First-principles data

PBEsol predicts that intermetallic CoZn<sub>6</sub>Pd (No. 123) (at 15 GPa) has a density of states within about 0.2 eV of the Fermi level of 0.461 states/eV per atom.

HSE06 gives calcium silver arsenide (CaAgAs<sub>2</sub>) (No. 129) (remark: doubtful: it relaxed to a cell whose proportions differ from the given one's by over 8%) a density of states within about 0.2 eV of the Fermi level of 0.517 states/eV per atom.

LDA gives Cu3In2 (P-3m1) a density of states within about 0.2 eV of the Fermi level of 0.237 states/eV per atom.

PBEsol+SOC gives ordered Hf<sub>0.5</sub>Ti<sub>0.5</sub>F<sub>3</sub> (No. 225) a density of states within about 0.2 eV of the Fermi level of 0.731 states/eV per atom, a largest spin moment on one atom of 1.565 μB and a largest orbital moment on one atom, in size of 0.083 μB.